DFT results

| compound | space group | case | theory | remark | result |
|---|---|---|---|---|---|
| CuTa$_2$O$_6$ | Cmmm, orthorhombic | - | r²SCAN | - | highest spin magnetic moment among all atomic sites 0.688 μB; total-energy difference E − E(ordered P42/mnm) 33.62 meV/atom |
| Tl$_4$MnSnF$_{12}$ | R-3m, rhombohedral | at 2 GPa | GGA-PBEsol | - | highest spin magnetic moment among all atomic sites 2.655 μB |
| BeMnTe$_2$ | I-42d, tetragonal | - | WC | not the ground state | highest spin magnetic moment among all atomic sites 4.180 μB |
| FeMoS$_4$Cl | P4/nmm, tetragonal | - | sX-LDA | - | highest spin magnetic moment among all atomic sites 4.322 μB |
| MnGeF$_4$ | R-3m, rhombohedral | - | LDA+U | - | highest spin magnetic moment among all atomic sites 4.684 μB |
| MgCoC$_4$N$_4$Se$_4$ | I-4, tetragonal | - | HSE | - | highest spin magnetic moment among all atomic sites 2.515 μB |
| CoNiZnO$_4$ | Imma, orthorhombic | - | HSE | - | highest spin magnetic moment among all atomic sites 0.890 μB |
| FrTlMnF$_5$ | Pmmm, orthorhombic | - | r2SCAN+rVV10 | - | highest spin magnetic moment among all atomic sites 3.403 μB |